Computed values

SbAs7 (space group Pm), Ge substituting for As (site 7 of 7), 1 in 28
functional: PET-OMAD-S (machine-learned potential)
remark: doubtful: it includes the strain energy of another functional's geometry
substitution energy: -0.04 eV